{"compound": "Sr2PdIn6", "space_group": "P-3m1", "method": "DFT-r2SCAN", "In quadrupolar coupling constant CQ (absolute value) [MHz]": 114, "highest zero-field quadrupole resonance frequency of the In nuclei [MHz]": 18.5}